First-principles data

formula; space group; system; functional; remark; result
Mn5Ga6; C2/m; (20-1) surface; DFT-r2SCAN; -; specific surface energy 1.20 J m⁻²
Ca₃Ga₂O₆; P2₁/c; -; DFT-r2SCAN; -; "G 35 GPa; Young's modulus 93 GPa"
ZrTe₇S₈O₃₂; P1; -; DFT-HSE06; -; mean atomic volume 15.6 Å^3/atom
Fe7Ni; Im-3m; (110) surface; DFT-r2SCAN; on the Fe side of (110), next to Fe; "r2SCAN activation energy for dissociation of adsorbed H₂O 0.48 eV; DFT-r2SCAN reaction barrier for H₂O dissociation starting from the free molecule and clean surface 0.03 eV; r²SCAN co-adsorption energy of adjacent H₂O fragments -1.65 eV; r2SCAN TS energy for H₂O dissociation relative to the gas-phase molecule and clean surface 0.028 eV"
Ca3EuO4; P4/mmm; -; r2SCAN+rVV10; the magnetic order is undecided; "maximum local magnetic moment 6.57 μ_B; Js 0.71 T; spin polarization ratio at the Fermi energy (absolute value) 88 %; min(E_non-FM) − EFM 1 meV per magnetic atom"
MnSb₂Se₄; C2/m; -; DFT-HSE06; -; calculated direct band gap 1.60 eV
(211)-oriented Zr₂N surface; P4₂/mnm; -; DFT-r2SCAN; -; work function φ 3.15 eV
InTa2S4; Imm2; -; r2SCAN+rVV10; -; "G 32 GPa; Young's modulus 81 GPa"
Cu₂HgGeTe₂S₂; C2; -; r2SCAN+rVV10; -; "mass per unit volume 6.33 g/cc; energy relative to competing phases 55 meV atom⁻¹; atomization energy per atom 3.26 eV/atom"
Pb₂S₅; P1; -; DFT-HSE06; -; calculated direct band gap 1.67 eV
Fe48Sn15Ge; Fmm2; -; DFT-r2SCAN; -; magnetic moment per atom 1.98 μB/atom
NaHoTe₂; R3̄m; -; the study of doping limits (r2SCAN+rVV10, against HSE06's band edges); -; "n-type doping limit below the CBM -0.567 eV; p-type Fermi-level pinning energy above the valence-band maximum -0.13 eV"
Rh₂UO₆; P4₂/mnm; -; DFT-HSE06; -; magnetic moment per atom 0.00 μB/atom
Cu₂P₇; C2/m; phosphorus-site hafnium; the study of a defect (r2SCAN, against HSE06's band edges); -; ΔHf of the defect at EF = E_VBM + Eg/2 in its most favorable growth limit 2.71 eV
(0001)-oriented Ru₂Ir₅ surface; R3̄m; -; DFT-r2SCAN; -; specific surface energy 2.27 J m⁻²
CaGe2O5; P-1; -; DFT-HSE06; -; "calculated direct band gap 4.59 eV; calculated Eg^SOC 4.56 eV"